We ran rev-vdW-DF2 on Ni_4 cluster on monolayer WS2 (lowest-energy structure found, unreacted with the surface) (remark: the same calculation in r2SCAN+rVV10 missed its lab check; the program warned about an electronic state) and found that its Eb/n relative to isolated gas-phase atoms (positive = bound) is 3.29 eV.

We ran PBE0-D3(BJ) on the gas-phase reaction GeH2(OH2) → GeH2 + H2O and found that its initial-state Ge-O bond length for the ligand that is lost is 2.242 Å, its overall Wiberg-Mayer bond order between the leaving ligand and the rest of the complex is 0.33, its relaxed force constant of the dissociating bond is 51 N/m, its Bader fragment charge of the leaving ligand before dissociation is 0.06 e and its vertical electronic dissociation energy (unrelaxed fragments) is 64 kJ mol⁻¹.

When the gas-phase dissociative ionization e⁻ + GaCl2(OiPr) → GaCl(OiPr)⁺ + Cl + 2 e⁻ is calculated with PBE0-D3(BJ)//ωB97X-D3(BJ) (remark: not checked against measurements), the thermochemical threshold Eth(0 K) is 11.59 eV.

We ran r2SCAN ΔSCF on r2SCAN+rVV10 geometries on a surface Ni atom (bonded to 6 Al and 4 Ni, and to Br of the adsorbate; 0.2 Å below the adsorbate-free surface's top heavy atom; one of 2 alike) beside adsorbed atomic Br on bare NiAl (110) substrate (surface concentration Γ = 1.08 nm⁻²) (remark: its lab check passed, but had no case like this) and found that its Ni 2p3/2 BE (vs. EF, one-point calibration to experiment) is 852.49 eV, its Ni 2p3/2 core-level shift with respect to the substrate line is -0.39 eV, its Ni 2p3/2 initial-state shift vs. the substrate line is -0.33 eV and its Ni 2p3/2 XPS shift due to final-state effects, measured from the substrate's own peak is -0.06 eV.

When a pair made of a vacant Ge site and interstitial H in α-quartz germanium oxide in P3121, No. 152 (defect charge of -1) is calculated with DFT (r2SCAN) (remark: such values missed their lab check), the initial-state ΔBE(O 1s) vs. defect-free crystal (single atom at r = 1.0 Å from defect center) is 0.69 eV, the initial-state ΔBE(O 1s) vs. defect-free crystal (single atom at r = 1.8 Å from defect center) is -1.69 eV, the initial-state ΔBE(O 1s) vs. defect-free crystal (single atom at r = 2.1 Å from defect center) is 0.93 eV, the initial-state ΔBE(O 1s) vs. defect-free crystal (single atom at r = 2.3 Å from defect center) is -2.95 eV, the initial-state ΔBE(Ge 2p) vs. defect-free crystal (single atom at r = 2.4 Å from defect center) is -0.33 eV and the initial-state Ge 2p BE shift vs. pristine bulk (one atom at 3.2 Å from the defect center, lower-valued of 2 distinct environments there) is -1.60 eV.

When rock-salt titanium mononitride is calculated with DFT (PBEsol) (remark: not checked against measurements), the spin-summed Fermi surface area is 51.4 Å⁻², the average Fermi velocity is 7.62 ×10⁵ m/s and the N(EF) is 0.400 states/(eV atom).

We ran HSE06 on r2SCAN geometries on a Ga atom (bonded to 4 O; 3.96 Å from the defect) at an O vacancy (charge 0; the missing O was bonded to 2 In, 1 Ga and 1 Zn; nearest metals Ga at 1.5 Å, Zn at 2.2 Å, In at 2.3 Å, In at 2.8 Å and Ga at 3.3 Å) in a-InGaZnO4 cooled at a rate of 270 × 10¹² K/s (remark: such values missed their lab check; a learned potential made the glass; the sign means little, as η is near 1) and found that its gallium-71 quadrupolar coupling C_Q is 12.4 MHz.

We ran hybrid DFT (HSE06) on interstitial H in zinc-blende GaAs in F-43m (charge 0, spin 1/2, about C3v symmetry, nucleus: H with 1 Ga at 1.68 Å and 1 As at 1.71 Å, part of the defect, 1.71 Å from the atom with the most spin) (remark: this charge is never the stable one) and found that its isotropic component of the ¹H hyperfine tensor is 6.64 MHz, its axial component b of the ¹H hyperfine tensor (with A∥ = a + 2b) is 17.2 MHz, its Voronoi spin population of the atom is 0.145 electrons, its atomic s spin population ρs (PAW sphere) is 0.002 electrons and its spin-up minus spin-down p occupation in the atom's PAW sphere is 0.010 electrons.